DFT results

When bis(ethylcyclopentadienyl)ruthenium adsorbed on a full inhibitor layer of (dimethylamino)trimethylsilane (bound by SiMe3(NMe2) → SiC4H12N* + CH3*; 0.9 per nm²) on bare a-Al2O3 (1.11 nm² supercell) is calculated with transition-state theory on rev-vdW-DF2//r²SCAN+rVV10 (remark: not checked against measurements; one patch of a glass that a learned potential made; with estimated vibrations), the activation energy of non-dissociative desorption at 250 °C (Arrhenius) is 1.00 eV, the log10 k_des (k_des in s⁻¹) for desorption of the intact molecule at 150 °C is 6.3, the log10 k_des (k_des in s⁻¹) for desorption of the intact molecule at 250 °C is 8.6 and the log10 k_des (k_des in s⁻¹) for desorption of the intact molecule at 350 °C is 10.1.

We ran transition-state theory on RPBE//r²SCAN+rVV10 on the ligand transfer F* + HCl → Cl* + HF, which hands Cl to a top Al atom (originally bonded to 5 F) on amorphous AlF3 (a-AlF3) (1.39 nm² surface cell) (remark: r2SCAN+rVV10 missed its lab check on barriers; a higher saddle may lie on the way; one site of one small amorphous model; the barrier may be largely the molecule's release from another site; the products lie above the transition state) and found that its base-10 logarithm of the forward rate per unoccupied site in s⁻¹, from the gas at 1 Torr, 150 °C is -3.9, its base-10 logarithm of the forward rate per unoccupied site in s⁻¹, from the gas at 1 Torr, 250 °C is -2.6, its base-10 logarithm of the forward rate per unoccupied site in s⁻¹, from the gas at 1 Torr, 350 °C is -1.8, its base-10 logarithm of the forward rate constant in s⁻¹ at 150 °C, with the adsorbed state as the initial state is 4.5 and its base-10 logarithm of the forward rate constant in s⁻¹ at 250 °C, with the adsorbed state as the initial state is 6.1.

When MoO2Cl2 adsorbed on a full inhibitor layer of CF3C2H4SH (bound by CF3C2H4SH + NH2* → C3H4SF3* + NH3; 3.4 per nm²), less one molecule per cell, on a-Si3N4 surface bearing 4.3 NH2 groups and 4.3 NH groups per nm² (1.16 nm² supercell) is calculated with transition-state theory on HSE06-D3(BJ)//r²SCAN+rVV10 (remark: not checked against measurements; one patch of a glass that a learned potential made; the reference layer relaxed to a lower form; the slab has a lower form; with estimated vibrations), the activation energy of non-dissociative desorption at 400 °C (Arrhenius) is 0.92 eV, the log10 k_des (k_des in s⁻¹) for desorption of the intact molecule at 250 °C is 9.3, the log10 k_des (k_des in s⁻¹) for desorption of the intact molecule at 400 °C is 11.3 and the log10 k_des (k_des in s⁻¹) for desorption of the intact molecule at 550 °C is 12.5.

We ran rev-vdW-DF2//r²SCAN+rVV10 on Mo(CO)6 adsorbed on a full inhibitor layer of hexafluoroacetylacetone (enol) (bound by Hhfac → C5HO2F6* + ½ H2; 2.6 per nm²), less one molecule per cell, on bare Mo(110) surface (1.54 nm² supercell) (remark: not checked against measurements) and found that its molecular ΔE_ads (negative for binding) is -0.75 eV.

We ran HISS on substitutional N on the O site in amorphous Ga-Zn-O (Ga:Zn = 2:1) (O site originally coordinated by three Ga atoms at 1.85, 1.90 and 1.90 Å) (remark: a learned potential made the glass; not checked against measurements, and a related check on crystals missed; one site in one model) and found that its (+1/-1) defect level below the bottom of the conduction band is 2.02 eV and its (+1/-1) defect level above the top of the valence band is 2.22 eV.

We ran harmonic transition-state theory on rev-vdW-DF2 on CH2NH dissociation into CH2 and NH on the Si-terminated (011) surface of PtSi (lattice axes b < a < c) (remark: this method missed its lab check on barriers; the surface itself rearranges) and found that its log10 of the reverse reaction rate per site in s⁻¹ at unit coverages and 300 °C is 6.0.

When HfI4 adsorbed on α-cristobalite SiO2(101) with 2.4 OSiMe3 and 2.4 OH per nm² (coverage 0.61 per nm², intact) is calculated with r²SCAN+rVV10 (remark: distant slab atoms move, so it may depend on the cell's size; one of several forms of this termination), the net Bader charge of the adsorbate is 0.07 e and the adsorption-induced vacuum level shift is 0.16 eV.

We ran r²SCAN on HSE06 geometries on the N_O–Si_Ga pair in InGaZnO4 (P2/m) (Ga and Zn ordered in rows, charge +1, spin 1/2, on the O site with 2 Ga and 2 Zn at a mean 2.03 Å, about C1 symmetry, nucleus: Zn with 4 O at 1.94 to 1.98 Å, 2.59 Å from the atom with the most spin) (remark: the isotropic part lacks core polarization) and found that its ⁶⁷Zn isotropic hyperfine interaction A_iso is -15.8 MHz and its ⁶⁷Zn anisotropic hyperfine constant b (A∥ = a + 2b) is 1.97 MHz.

When a free-standing (001) film of 5 cation layers cut from non-polar orthorhombic (Pbcn) ZrO2 (indexed on a 5.0 × 5.6 × 5.2 Å cell, bare) is calculated with r²SCAN+rVV10 (remark: not checked against measurements; the Pbcn crystal isn't quite a minimum), the ⟨M–O⟩ bond length of 2-coordinated O at the higher-vacuum-level termination is 1.98 Å, the average Bader charge of O bonded to 2 cations at the surface with the higher vacuum level is -1.22 e, the ⟨M–O⟩ bond length of 4-coordinated O at the higher-vacuum-level termination is 2.29 Å and the average Bader charge of O bonded to 4 cations at the surface with the higher vacuum level is -1.38 e.

When Sn on Hf's site in monoclinic HfO2 (P21/c) (charge -2, atom: O with 3 Hf at 2.10 to 2.16 Å and 1 Sn at 2.60 Å, 2.6 Å from the defect) is calculated with HSE06 ΔSCF on r²SCAN geometries (remark: such values missed their lab check), the O 1s core-level shift relative to the same site in the perfect crystal is -1.08 eV and the O 1s core-level binding energy shift relative to the average over O sites in the perfect crystal is -0.82 eV.

We ran DFT (LDA) on polar orthorhombic (space group No. 29) ZrO2 co-substituted with Al (3.12% of cation sites) and Sc (3.12% of cation sites) plus compensating O-site vacancies (1.56% of O sites) (relaxed lattice parameters and positions (zero stress), one Zr30AlScO63 SQS, no configurational averaging) (remark: not checked against measurements) and found that its mean electronic dielectric constant is 5.42.

We ran DFT-r2SCAN on ZrO2 in the tetragonal P42/nmc structure with Ga replacing 12.5% of the cations, charge-balanced by vacancies on 3.12% of the O sites (lattice-matched to the polar phase's (111) plane under +2% biaxial strain, own minimum-energy orientation, cation disorder from a single Zr28Ga4O62 SQS) (remark: not checked against measurements; the tetragonal cell is distorted, and is tetragonal only on average) and found that its shortest cell edge in the pseudocubic setting is 5.114 Å, its intermediate axis length of the pseudocubic unit cell is 5.122 Å and its length of the longest pseudocubic cell edge is 5.248 Å.

We ran r²SCAN ΔSCF on r²SCAN+rVV10 geometries on an N atom (in C4H12N2Sn; bonded to 2 C and Sn; N-C 1.44 to 1.45 Å, N-Sn 2.02 Å) of reacted Sn(NMe2)4 (split into C4H12Cl2N2Sn (with Cl2 from the slab, with no bond to the surface) and 2 × C2H6N (on Si)) on (2×1)-reconstructed Si(100) surface with each dimer atom capped by one Cl (surface coverage 0.85 nm⁻²) (remark: its lab check passed, but had no case like this; other products may be lower) and found that its binding energy Eb of the nitrogen 1s level with respect to the vacuum level of the surface without adsorbates (calibrated to one measured line) is 403.51 eV.

We ran scalar-relativistic CCSD(T) on a single gas-phase pair of neutral B and Ne atoms (ΔE = E_pair − ΣE_atom, lowest electronic state identified) (remark: not checked against measurements) and found that its E_int at R = 1.3 Å is 3.553 eV, its E_int at R = 1.4 Å is 2.699 eV, its E_int at R = 1.5 Å is 2.083 eV, its E_int at R = 1.6 Å is 1.610 eV, its E_int at R = 1.8 Å is 0.936 eV and its E_int at R = 2 Å is 0.516 eV.

When the reaction 1/2 [Cu(iPr-amd)]2(g) → Cu(s) + 4/3 CH3CCH(g) + C2H2(g) + 2 HCN(g) + 23/6 H2(g) (iPr-amd: N,N'-diisopropylacetamidinate) is calculated with ωB97M(2) with measured sublimation enthalpies (remark: the same calculation in ωB97M-V missed its lab check), the enthalpy of reaction at 298 K is 8.90 eV.

We ran LAK on r²SCAN geometries on an In atom (bonded to 5 O; to 6 O without the defect; 2.28 Å from the defect) at an O vacancy (charge +2; the missing O was bonded to 1 In, 1 Ga and 1 Zn; nearest metals Ga at 2.1 Å, Zn at 2.1 Å, In at 2.3 Å, In at 3.7 Å and In at 3.8 Å) in amorphous phase of In-Ga-Zn-O with 2:1:1 cation stoichiometry (remark: such values missed their lab check, which had only other elements; a learned potential made the glass) and found that its quadrupole coupling constant C_Q of ¹¹⁵In is 328 MHz.